First-principles data

Pca2₁ ZrO<sub>2</sub> with 3.12% Ba on cation sites, compensated by vacancies on 1.56% of O sites ((001) film at +1% biaxial strain, one quasi-random Zr31BaO63 cell) was studied in r²SCAN (remark: not checked against measurements), where its average clamped static dielectric constant equals 27.6, its film k value (static, out-of-plane, fixed strain) equals 29.8, its average high-frequency dielectric constant ε<sub>∞</sub> equals 4.99, its long-axis (a) static dielectric constant, strain-clamped equals 23.2, its strain-clamped static dielectric constant ε<sub>bb</sub> equals 29.9 and its static k value along the polar c axis at fixed strain equals 29.8.